Within r²SCAN+rVV10, the etch step (*N)2SiF2 + HCl(g) → (*N)SiClF2 + *NH (HCl breaking the Si-N back bond; once the site has reacted with 1 HF) on (101̄0) surface of β-Si₃N₄ terminated by NH₂ (4.5 nm⁻²) and NH (4.5 nm⁻²) (A_cell = 1.32 nm²) (remark: a proton is already shared or passed in the adsorbed state) is found to have a zero-point contribution to the adsorption energy of the reactant of 0.17 eV.